{"formula": "GaP", "case": "F dopant on a P site", "xc": "DD-RSH-CAM", "distance from the F atom to its nearest neighbour, Ga (charge -2) [Å]": 1.82, "displacement of the F atom from the lattice site (charge -2) [Å]": 1.31}
{"formula": "free-standing ZrO2 slab (parent phase: polar orthorhombic Pca21, orientation: (010), cation layers: 2)", "case": "polar axis c, bare", "xc": "one-shot HSE06 on r2SCAN+rVV10 orbitals and geometries", "remark": "this method missed its lab check; it may have no barrier to the lower form; only metastable; the k-mesh can miss a band edge", "ionisation energy (from the bulk band edge, mean of both faces) [eV]": 7.93}
{"formula": "trisilylamine adsorbed on α-cristobalite SiO2(101) with 4.9 F per nm²", "case": "coverage 0.61 per nm², intact", "xc": "rev-vdW-DF2//r2SCAN+rVV10", "remark": "not checked against measurements", "adsorption energy (negative if bound) [eV]": -0.36}
{"formula": "Pd", "sg": "Fm-3m", "case": "I in an interstitial position, most stable site, I next to 10 Pd, host Pd displaced off the lattice sites, I taken from HI with release of H2", "xc": "r2SCAN", "remark": "not checked against measurements; run without spin, though r2SCAN would give the crystal moments; the small cell strains the interstitial, raising its energy", "solution energy (without zero-point energy) [eV]": 4.24, "solution energy (with zero-point energy) [eV]": 4.27}
{"formula": "reactant complex of the gas-phase ligand exchange Sc(MeCp)3 + Al(CH3)3 → Sc(MeCp)2(CH3) + Al(MeCp)(CH3)2", "case": "singlet", "xc": "PW6B95-D3(BJ)//ωB97X-D3(BJ)", "remark": "not checked against measurements", "enthalpy at 298 K relative to the separated reactants [kJ/mol]": -50.1}
{"formula": "monoclinic HfO2", "sg": "P21/c", "case": "In on Hf's site next to In on Hf's site, charge -1, spin 1/2, about C1 symmetry, nucleus: Hf with 7 O at 2.04 to 2.27 Å, 4.78 Å from the atom with the most spin", "xc": "HSE06", "remark": "this charge is never the stable one", "net spin on the atom (in its Voronoi cell) [electrons]": 0.001, "net d spin on the atom (in its PAW sphere) [electrons]": 0.001}
{"formula": "clean β-Si3N4(0001) surface", "case": "C atom (in C8H21N2Si; bonded to 3 H and C; one of 4 alike) of reacted SiH2(NEt2)2 (split into C8H21N2Si (on N and Si) and H (on Si)), coverage 0.67 per nm²", "xc": "PBEsol ΔSCF on r2SCAN+rVV10 geometries", "remark": "its lab check passed, but had no case like this; the surface is metastable, as it has a lower form; other products may be lower", "core-level C 1s binding energy (from the vacuum level of the adsorbate-free surface, calibrated to one measured line) [eV]": 290.84}
{"formula": "rock-salt PbSe", "sg": "Fm-3m", "case": "Sb on Pb's site", "xc": "HSE06", "remark": "a further charge may be stable; this method missed its lab check", "highest stable charge [e]": 1, "lowest stable charge [e]": 0.00}
{"formula": "H interstitial in an amorphous In-Si mixed oxide (In:Si = 14:1 by moles of metal)", "case": "152-atom sample no. 5", "xc": "HSE06 (relaxed in HSE06) + transition-state theory with r2SCAN prefactors", "remark": "a learned potential made the glass; the activation energy is too high, to judge by measurements on In-Ga-Zn oxides", "log10 of the defect's diffusivity in cm²/s (charge +1, at 100 °C)": -19.4, "log10 of the defect's diffusivity in cm²/s (charge +1, at 200 °C)": -15.6, "log10 of the defect's diffusivity in cm²/s (charge +1, at 300 °C)": -13.2, "log10 of the defect's diffusivity in cm²/s (charge +1, at 400 °C)": -11.5}
{"formula": "alpha-Al2O3", "sg": "R-3c", "case": "C on Al's site next to Y on Al's site, charge +2, C1 symmetry, atom: the defect's C, with 3 O as neighbours", "xc": "r2SCAN", "on-site force constant (stiffest axis, with all other atoms held) [eV/Å²]": 69.9, "on-site force constant (middle axis, with all other atoms held) [eV/Å²]": 67.2, "on-site force constant (softest axis, with all other atoms held) [eV/Å²]": 23.3}
{"formula": "gaseous Co(CO)2(NO)(PH3)", "case": "name: dicarbonyl(nitrosyl)(phosphine)cobalt", "xc": "binary-encounter-Bethe (BEB) theory on G0W0 levels//ωB97X-D3(BJ)", "remark": "not checked against measurements; spin-contaminated", "electron-impact ionization rate coefficient (Maxwellian electrons, kT = 2 eV) [m³/s]": 6.2e-16, "electron-impact ionization rate coefficient (Maxwellian electrons, kT = 3 eV) [m³/s]": 3.9e-15, "electron-impact ionization rate coefficient (Maxwellian electrons, kT = 5 eV) [m³/s]": 2.2e-14, "electron-impact ionization rate coefficient (Maxwellian electrons, kT = 10 eV) [m³/s]": 1.1e-13}
{"formula": "HfZrO4", "sg": "Pc", "case": "C on O's site next to interstitial H, on the O site with 1 Hf + 2 Zr neighbours at a mean 2.11 Å, net spin 0 μB at charge +1 and 1 μB at charge 0", "xc": "r2SCAN", "remark": "a lower electronic state was found; one charge is never the lowest (negative U); from an extrapolated curve; such values missed their lab check", "relaxation energy (charge 0, from the geometry of charge +1) [eV]": 3.09}
{"formula": "SiH2I2* → SiH2I* + I* reaction on dmap-precovered (1.9 dmap/nm²) NiSi(111) with Ni/Si termination", "case": "1.54 nm² cell, dmap: 1-dimethylamino-2-propoxide", "xc": "harmonic transition-state theory on RPBE//rev-vdW-DF2", "remark": "the layer has a lower arrangement that the search missed; the reactant is unbound in this method, so this means little", "log10 of the forward rate constant in s⁻¹ (200 °C)": 9.2, "log10 of the forward rate constant in s⁻¹ (300 °C)": 9.7, "log10 of the forward rate constant in s⁻¹ (400 °C)": 10.1}
{"formula": "4H-SiC", "case": "Al dopant on a C site, on the hexagonal site of C, net spin 1 μB at charge 0 and 0 μB at charge -1, in a metastable form at charge -1", "xc": "HSE06", "remark": "the same atoms are lower as another defect; such values missed their lab check", "emission width at 0 K (electron capture at charge 0) [eV]": 0.39, "emission width at 0 K (hole capture at charge -1) [eV]": 0.37}
{"formula": "AlN", "case": "defect pair of a N interstitial and a Zr dopant on an Al site, charge +1, C1 but nearly Cs symmetry, local vibrational mode: the only one, mainly a stretch of N-N", "xc": "r2SCAN", "remark": "the structure changed as it relaxed", "share of the mode's kinetic energy (on an N 1.35 Å from the defect's N)": 0.52, "share of the mode's kinetic energy (on the defect's N)": 0.47, "angle of the motion from the c axis (for the defect's N) [degrees]": 83}
{"formula": "*NH3 → *NH2 + *H on CH2CHCH2*-precovered Ru(0001), 2.9 CH2CHCH2* nm⁻²", "case": "1.02 nm² cell", "xc": "rev-vdW-DF2", "remark": "this method missed its lab check on clean surfaces' barriers", "activation barrier from the adsorbed reactant [eV]": 0.97, "reverse activation barrier from the separately adsorbed products [eV]": 1.49, "energy of the transition state less that on the clean surface, both relative to the gas [eV]": 0.26}
{"formula": "bare rutile SnO2(110)", "case": "ordered monolayer of the carboxylic acid C13H23F3O2 (R-COOH → RCOO* + H*, R = 12,12,12-trifluorododecyl, H* on a surface anion), 3.11 molecules per nm², 2 per cell", "xc": "rev-vdW-DF2", "remark": "not checked against measurements; sensitive to the slab's thickness", "reaction energy per molecule (from the uncoated surface and the gas, negative if favourable) [eV]": -3.26, "reaction energy per area (from the uncoated surface and the gas, negative if favourable) [eV/nm²]": -10.1}
{"formula": "CpZr(NMe2)3 adsorbed on clean Ta(110)", "case": "coverage 0.81 per nm², reacted: split into ZrC11H22N3 (on Ta) and H (on Ta), 2 C-H bonds opened and 1 Zr-C and 1 Zr-H bonds formed", "xc": "rev-vdW-DF2", "remark": "the same calculation in r2SCAN+rVV10 missed its lab check; other products may be lower", "reactive adsorption energy from the gas (negative if exothermic) [eV]": -4.87}
{"formula": "a-InGaZnO (In:Ga:Zn = 3:2:1)", "case": "O atom (bonded to 2 In, 1 Ga and 1 Zn; 3.20 Å from the defect) at an O vacancy with one H 3.5 Å away (charge -1; as H on metal; the missing O was bonded to 1 Ga and 3 Zn; the metals nearest to the vacant site are Zn at 1.5 Å, Ga at 1.7 Å, Zn at 2.0 Å, In at 3.3 Å and Ga at 3.5 Å)", "xc": "LAK on r2SCAN geometries", "remark": "such values missed their lab check; a learned potential made the glass; metals trap two of the electrons, and in HSE06 such forms are almost never as stable as charge +1", "quadrupole coupling C_Q of ¹⁷O [MHz]": -2.09}
{"formula": "amorphous In-Ga-Zn oxide (In:Ga:Zn = 10:1:1)", "case": "O atom (bonded to 4 In; 3.57 Å from the defect) at an O vacancy holding one H (charge +1; as H on metal; the missing O was bonded to 4 In; nearest metals In at 2.0 Å, In at 2.5 Å, In at 2.6 Å, In at 3.4 Å and In at 4.2 Å)", "xc": "HSE06 on r2SCAN geometries", "remark": "such values missed their lab check; a learned potential made the glass", "quadrupole coupling C_Q of ¹⁷O [MHz]": -1.94}
{"formula": "Si3N4/Al0.25Ga0.75N stack with interfaces on the polar Al0.25Ga0.75N faces", "case": "N atom (bonded to 1 H at 1.03 Å, 2 Si at 1.84 to 2.10 Å and 1 Ga at 2.03 Å; 3.4 Å from the defect's centre; 1.3 Å into the amorphous Si3N4 from the interface at the metal face (0001) of Al0.25Ga0.75N) at a Ga dangling bond (backed by three N) (charge -1; 0.5 Å into the Al0.25Ga0.75N from the interface at the metal face (0001) of Al0.25Ga0.75N) in a stack", "xc": "HSE06", "remark": "one small model of the interface; the defect has rebonded away from its first site", "intrinsic-atomic-orbital (IAO) charge of N (ground state) [e]": -0.86}
{"formula": "wurtzite-type GaN with magnesium substituted on 12.5% and tungsten on 4.17% of the cation sites", "case": "stress-free, one quasi-random Ga40Mg6W2N48 cell", "xc": "r2SCAN+rVV10", "remark": "this method missed its lab check", "optical permittivity perpendicular to c": 5.57, "optical permittivity along c": 5.84}
{"formula": "amorphous InGaZnO4 surface model (OH coverage = 6.9 nm⁻²)", "case": "band of the Ti-Cl stretch of Cl bonded to Ti (mixed with the Ti-Cl stretch of Cl bonded to Ga and Ti; Zn-O stretch of OH bonded to two Zn; the lower in wavenumber of 2 such; one mode per cell) at the reacting site after the step O-H* + TiCl4 → O-TiCl3* + HCl, 1.2 nm² cell", "xc": "rev-vdW-DF2", "remark": "one small patch, and a learned potential made the glass; the product may have lower forms", "mean length of the stretching bonds [Å]": 2.306}
{"formula": "pristine Cu(111) after an uptake of 6.1 I atoms nm⁻²", "case": "recoil ejection of I from the surface, kick along the outward normal to the I atom, which has 3 I-Cu bonds to the surface and is outermost, 0.66 nm² cell at 0 K, one trajectory after a recoil of 3.1 eV", "xc": "r2SCAN molecular dynamics", "remark": "may be off, as the trajectory didn't conserve energy well", "greatest force pulling the I back [eV/Å]": 1.47, "rise of the I at the greatest force [Å]": 0.70, "angle of its flight from the normal (as the I comes clear) [degrees]": 0, "kinetic energy of its lateral motion (as the I comes clear) [eV]": 0.00, "kinetic energy of the slab (as the I comes clear) [eV]": 0.19, "largest displacement in the slab (as the I comes clear) [Å]": 0.14}
{"formula": "a regular As-As bond with added H near the interface of Al2O3 on As-terminated GaAs(001)", "case": "1.0 Å into the GaAs from interface 1, the upper As-terminated (001) face of GaAs against Al2O3", "xc": "HSE06", "remark": "one site in one model; a metastable level; includes a wider rearrangement of the stack; this method missed its lab check", "transition level above valence band of GaAs (+1/0) [eV]": 0.33}
{"formula": "a-InGaO (In:Ga = 1:2)", "case": "O atom (of a hydroxyl; neighbours Ga at 2.08 Å (which has 5 O), Ga at 2.13 Å (5 O), In at 2.20 Å (6 O); H at 1.000 Å; 1.0 Å from the defect) at interstitial H (charge +1; as a hydroxyl; nearest metals In at 2.5 Å, In at 2.5 Å, In at 2.7 Å, Ga at 2.7 Å and Ga at 2.7 Å), 1 eV broadening, energy scale calibrated to ZnO's measured peak", "xc": "LAK with a full core hole on r2SCAN geometries", "remark": "such values missed their lab check; a learned potential made the glass", "onset of the O K-edge absorption (where the cross-section reaches 0.25 Mb) [eV]": 533.68, "centroid of the O K-edge absorption (over 528 to 548 eV) [eV]": 539.90, "peak energy of the O K-edge absorption (1st of 2 peaks) [eV]": 535.1, "peak energy of the O K-edge absorption (2nd of 2 peaks) [eV]": 540.6}
{"formula": "a-InGaZnO (In:Ga:Zn = 3:1:1)", "case": "O atom (of a hydroxyl; neighbours In at 2.23 Å (which has 6 O), In at 2.24 Å (6 O), Zn at 2.34 Å (6 O); H at 0.974 Å; 0.97 Å from the defect) at interstitial H (charge +1; as a hydroxyl; nearest metals In at 2.4 Å, Zn at 2.5 Å, Zn at 2.6 Å, In at 2.6 Å and In at 2.6 Å)", "xc": "LAK on r2SCAN geometries", "remark": "such values missed their lab check; a learned potential made the glass", "quadrupole coupling C_Q of ¹⁷O [MHz]": -6.16, "field-gradient asymmetry η": 0.11}
{"formula": "a-GaZnO (Ga:Zn = 1:2)", "case": "O atom (bonded to 1 Ga and 3 Zn; 3.94 Å from the defect) at an O vacancy (charge 0; the missing O was bonded to 1 Ga and 3 Zn; nearest metals Zn at 1.7 Å, Zn at 1.8 Å, Zn at 1.9 Å, Ga at 3.0 Å and Zn at 3.2 Å)", "xc": "r2SCAN", "remark": "such values missed their lab check; a learned potential made the glass; includes a lasting rearrangement of the glass", "quadrupole coupling C_Q of ¹⁷O [MHz]": -2.78, "field-gradient asymmetry η": 0.66}
{"formula": "gaseous AlH2(OSiMe3)", "case": "name: dihydrido(trimethylsiloxo)aluminium", "xc": "binary-encounter-Bethe (BEB) theory on G0W0 levels//ωB97X-D3(BJ)", "remark": "not checked against measurements", "total electron-impact ionization cross section at 12 eV [Å²]": 0.414, "total electron-impact ionization cross section at 15 eV [Å²]": 2.27, "total electron-impact ionization cross section at 20 eV [Å²]": 6.79, "total electron-impact ionization cross section at 30 eV [Å²]": 12.8, "total electron-impact ionization cross section at 50 eV [Å²]": 17.4, "total electron-impact ionization cross section at 70 eV [Å²]": 18.2}
{"formula": "aqueous oxidation of the Si-Si bond of SiF3-SiH2PH2 (a cluster model of phosphorus-doped silicon) by H2O2", "case": "3 further explicit waters, etchant at 1 mol/L, multistep oxidation", "xc": "ωB97M-V/SMD//B3LYP-D4", "remark": "this method missed its lab check", "Gibbs energy of the reactant complex relative to the separated reactants (25 °C) [kJ/mol]": 23.5, "Gibbs energy of the first transition state relative to the separated reactants (Si-O forms, 25 °C) [kJ/mol]": 37.3, "Gibbs energy of the first intermediate relative to the separated reactants (adduct, 25 °C) [kJ/mol]": 33.9, "Gibbs energy of the second intermediate relative to the separated reactants (adduct, 25 °C) [kJ/mol]": 36.7, "Gibbs energy of the third transition state relative to the separated reactants (Si-O forms, Si-Si breaks, O-O breaks and H transfer, 25 °C) [kJ/mol]": 60.4, "Gibbs energy of the product complex relative to the separated reactants (25 °C) [kJ/mol]": -519.9}
{"formula": "hexagonal La2O3", "sg": "P-3m1", "case": "defect pair of H in an interstitial position and a Hf dopant on a La site, charge +2, C1 symmetry, local vibrational mode: the highest of 3 found about its light atoms, mainly a stretch of O-H", "xc": "r2SCAN", "remark": "rough, as the stretch pulls hard on its neighbours", "harmonic wavenumber [cm-1]": 3178, "harmonic wavenumber (D in place of the defect's H) [cm-1]": 2320, "harmonic wavenumber (¹⁸O in place of ¹⁶O at an O 0.99 Å from the defect's H) [cm-1]": 3167}
{"formula": "zircon-type ZrSiO4", "case": "defect pair of H in an interstitial position and a P dopant on a Si site, charge -1, spin 1/2, about C1 symmetry, nucleus: P with 1 H at 1.38 Å and 4 O at 1.58 to 1.71 Å, part of the defect, 3.83 Å from the atom with the most spin", "xc": "PBEsol on HSE06 geometries", "remark": "this charge is never the stable one", "net spin on the atom (in its Voronoi cell) [electrons]": 0.010}